First-principles data

Compound, Space group, Theory, Remark, Formation energy [eV/atom]
Ba1 Cd1 O1 Sb2 Sr2, #107, DFT-HSE06, doubtful: it includes the strain energy of another functional's geometry, -1.33
Ag1 Au3 Bi2 In2, #69, PET-MAD-S 1.6 (machine-learned potential), doubtful: it relaxed to a cell whose proportions differ from the given one's by over 8%, 0.04
NaBiS2, Cmmm, DFT-PBEsol, -, -0.77
Co3 Mn1, #194, DFT-HSE06, -, -0.12